DFT results

## lead bromide (PbBr3) (C2/m), +3.38% shear deformation between [100] and [010]
r2SCAN+rVV10 results
mean nearest-neighbor separation: 2.860 Å
d_min(Pb–first shell): 2.978 Å
longest Pb bond length in the first coordination shell: 3.237 Å